DFT results

Compound & Symmetry & Method & Result & measured \\
\hline
Sr2CaPbS4 & P2/m & DFT-PBEsol & minimum optical phonon frequency ω$_{min}$ at the Γ point (imaginary modes negative) 59.98 cm⁻¹; one-third of the trace of the high-frequency dielectric tensor 6.127; static refractive index n(0) averaged over directions 2.475 & - \\
hexagonal ZnS & - & DFT-PBEsol & minimum optical phonon frequency ω$_{min}$ at the Γ point (imaginary modes negative) 69.07 cm⁻¹; mean κ$_{lat}$ (T = 300 K) 41.17 W/mK; κ$_L$ (⊥ c, 300 K) 40.58 W/mK; c-axis lattice thermal conductivity at room temperature 42.34 W/mK; direction-averaged lattice contribution to the thermal conductivity at room temperature with every element isotopically pure 47.04 W/mK & ZnS (cubic, F-43m): thermal conductivity = 0.27 W/(cm K) (300 K); ZnS (wurtzite, P63mc): thermal conductivity = 27 W/(m K) (in the basal plane) \\